formula; case; functional; remark; result
interstitial H in amorphous InGaZnO4; 168-atom sample no. 4; HSE06 (relaxed in HSE06) + transition-state theory with r2SCAN prefactors; "a learned potential made the glass; the activation energy is too high, to judge by measurements; the highest saddle's energy is only estimated"; "defect diffusivity at 100 °C in charge state +1, as log10(D in cm²/s) -19.9; defect diffusivity at 200 °C in charge state +1, as log10(D in cm²/s) -15.8; defect diffusivity at 300 °C in charge state +1, as log10(D in cm²/s) -13.0; defect diffusivity at 400 °C in charge state +1, as log10(D in cm²/s) -11.1"
a-In-Ga-Zn-O (In:Ga:Zn = 1:2:1) containing an H_i defect; sample #6, 171 atoms; HSE06 (relaxed in HSE06) + transition-state theory with r2SCAN prefactors; "a learned potential made the glass; the activation energy is too high, to judge by measurements"; "defect diffusivity at 100 °C in charge state +1, as log10(D in cm²/s) -17.8; defect diffusivity at 200 °C in charge state +1, as log10(D in cm²/s) -14.4; defect diffusivity at 300 °C in charge state +1, as log10(D in cm²/s) -12.2; defect diffusivity at 400 °C in charge state +1, as log10(D in cm²/s) -10.6"
oxygen vacancy in amorphous mixed Ga–Zn oxide, metal ratio Ga:Zn = 1:1; sample #5, 162 atoms; HSE06 (relaxed in HSE06) + transition-state theory with r2SCAN prefactors; "a learned potential made the glass; not checked against measurements; a lower path may be missing"; "defect diffusivity at 100 °C in charge state +2, as log10(D in cm²/s) -21.9; defect diffusivity at 200 °C in charge state +2, as log10(D in cm²/s) -17.5; defect diffusivity at 300 °C in charge state +2, as log10(D in cm²/s) -14.8; defect diffusivity at 400 °C in charge state +2, as log10(D in cm²/s) -12.9"
interstitial hydrogen in amorphous Ga₂O₃; sample #7, 180 atoms; HISS + transition-state theory with r2SCAN prefactors; "a learned potential made the glass; the activation energy is too high, to judge by measurements"; "trap-limited defect diffusivity at 100 °C as log10(D in cm²/s), E_F at the CBM, trapping in charge state -1 -32.6; trap-limited defect diffusivity at 200 °C as log10(D in cm²/s), E_F at the CBM, trapping in charge state -1 -25.9; trap-limited defect diffusivity at 300 °C as log10(D in cm²/s), E_F at the CBM, trapping in charge state -1 -21.5; trap-limited defect diffusivity at 400 °C as log10(D in cm²/s), E_F at the CBM, trapping in charge state -1 -18.4"
oxygen vacancy in amorphous mixed In–Ga oxide, metal ratio In:Ga = 1:5; sample #3, 180 atoms; DD-PBE0 + transition-state theory with r2SCAN prefactors; "a learned potential made the glass; not checked against measurements; corrected for the glass's own relaxation"; "trap-limited defect diffusivity at 100 °C as log10(D in cm²/s), E_F at the CBM, trapping in charge state 0 -37.0; trap-limited defect diffusivity at 200 °C as log10(D in cm²/s), E_F at the CBM, trapping in charge state 0 -29.5; trap-limited defect diffusivity at 300 °C as log10(D in cm²/s), E_F at the CBM, trapping in charge state 0 -24.6; trap-limited defect diffusivity at 400 °C as log10(D in cm²/s), E_F at the CBM, trapping in charge state 0 -21.1"
oxygen vacancy in amorphous indium–gallium–zinc oxide (In:Ga:Zn atomic ratio 10:1:1); sample-averaged; HISS + transition-state theory with r2SCAN prefactors; "a learned potential made the glass; not checked against measurements"; "trap-limited defect diffusivity at 100 °C as log10(D in cm²/s), E_F at the CBM, trapping in charge state 0 -20.4; trap-limited defect diffusivity at 200 °C as log10(D in cm²/s), E_F at the CBM, trapping in charge state 0 -16.4; trap-limited defect diffusivity at 300 °C as log10(D in cm²/s), E_F at the CBM, trapping in charge state 0 -13.8; trap-limited defect diffusivity at 400 °C as log10(D in cm²/s), E_F at the CBM, trapping in charge state 0 -12.0"
oxygen vacancy in amorphous indium–gallium–zinc oxide (In:Ga:Zn atomic ratio 2:3:1); sample #6, 174 atoms; HSE06 (relaxed in HSE06) + transition-state theory with r2SCAN prefactors; "a learned potential made the glass; not checked against measurements; a lower path may be missing"; "defect diffusivity at 100 °C in charge state +2, as log10(D in cm²/s) -24.8; defect diffusivity at 200 °C in charge state +2, as log10(D in cm²/s) -19.9; defect diffusivity at 300 °C in charge state +2, as log10(D in cm²/s) -16.6; defect diffusivity at 400 °C in charge state +2, as log10(D in cm²/s) -14.4"
a-In-Ga-Zn-O (In:Ga:Zn = 3:2:1) containing an H_i defect; sample #6, 174 atoms; HSE06 (relaxed in HSE06) + transition-state theory with r2SCAN prefactors; "a learned potential made the glass; the activation energy is too high, to judge by measurements"; "defect diffusivity at 100 °C in charge state +1, as log10(D in cm²/s) -18.1; defect diffusivity at 200 °C in charge state +1, as log10(D in cm²/s) -14.6; defect diffusivity at 300 °C in charge state +1, as log10(D in cm²/s) -12.3; defect diffusivity at 400 °C in charge state +1, as log10(D in cm²/s) -10.7"